Simulation summary

When TlLuMg3S5 (P2/m) is calculated with r2SCAN+rVV10, the density is 5.02 g/cm^3, the E$_{hull}$ (compound itself excluded from the hull) is 25 meV/atom and the atomization energy per atom is 4.45 eV/atom. When orthorhombic Li$_5$CuFeCl$_8$ (#71) is calculated with r2SCAN+U, the density is 2.76 g/cm^3 and the E$_{hull}$ (compound itself excluded from the hull) is 54 meV/atom.